Computed values

## underdense amorphous InGaZnO$_4$ of density 5.53 g/cm³, Ga atom (bonded to 4 O; to 5 O without the defect; 2.09 Å from the defect) at an O vacancy (charge +2; the missing O was bonded to 3 In and 1 Ga; nearest metals Ga at 2.1 Å, In at 2.4 Å, In at 2.4 Å, In at 2.6 Å and In at 3.1 Å)
r2SCAN results
remark: not checked against measurements; a learned potential made the glass; without the cell's charged background, about 0.2 eV higher per unit of positive charge; with the core hole its sign may differ
Ga 1s binding energy shift in the initial-state approximation, relative to the Ga mean in the pristine film: 0.18 eV
initial-state Ga 1s core-level shift (CLS) from the same atom's binding energy in the pristine structure: 0.54 eV